Computed values

H-covered Si(001)-2×1, strained by +3.0% in its plane, reaction PH3(g) + H* → PH2* + H2(g) (exchange with a surface group; the two bonds swap partners) at a surface Si atom, 2.51 nm² cell
functional: transition-state theory on ωB97M-V//r2SCAN+rVV10
remark: not checked against measurements
log10(rate/s⁻¹) per free site from the gas at 1 Torr, 400 °C: -14.2
log10(rate/s⁻¹) per free site from the gas at 1 Torr, 600 °C: -10.2
log10(rate/s⁻¹) per free site from the gas at 1 Torr, 800 °C: -7.6
log10(rate/s⁻¹) per free site from the gas at 1 Torr, 1000 °C: -5.9
log10(k/s⁻¹) from the adsorbed state at 400 °C: -7.0
log10(k/s⁻¹) from the adsorbed state at 600 °C: -2.6